First-principles data

[r²SCAN] NiAl (nickel monoaluminide) (Pm-3m), freestanding 0.72 nm (100) film, 5 atomic layers thick, Al-terminated top and bottom, top side covered with 6.1 ordered H adatoms per nm², current in the [010] direction at 300 K (remark: not checked against measurements; for the clean film: a slightly lower magnetic state may exist): ballistic conductance ratio G/G_clean (same crystallographic direction) = 0.631
[RPBE on rescaled r2SCAN geometries] Mo (molybdenum) (Im-3m), freestanding 1.1 nm (100) film, 7-atomic-layer slab, ordered H adsorption on the top side at a coverage of 10.1 × 10¹⁴ atoms/cm², conduction along [001] at 300 K (remark: not checked against measurements; for the clean film: functionals differ widely on its moments): ballistic conductance ratio G/G_clean (same crystallographic direction) = 0.882
[r²SCAN] Rh (rhodium) (Fm-3m), freestanding 1.76 nm (111) film, 8-atomic-layer slab, ordered N adsorption on the top side at a coverage of 8 × 10¹⁴ atoms/cm², conduction along [1-21] at 300 K (remark: not checked against measurements; magnetic here, unlike the bulk, perhaps spuriously; functionals differ widely on its moments; the adsorbed layer is unstable against desorbing as molecules; for the clean film: the relaxation wasn't fully converged; for the clean film: its moments are unsure): ballistic conductance ratio G/G_clean (same crystallographic direction) = 0.886
[PBEsol on rescaled r2SCAN geometries] Ir (iridium) (Fm-3m), freestanding 1.09 nm (110) film, 8-atomic-layer slab, ordered H adsorption on the top side at a coverage of 9.5 × 10¹⁴ atoms/cm², conduction along [1-10] at 300 K (remark: not checked against measurements; for the clean film: a lower magnetic state may have been missed; for the clean film: functionals differ widely on its moments): ballistic conductance ratio G/G_clean (same crystallographic direction) = 0.987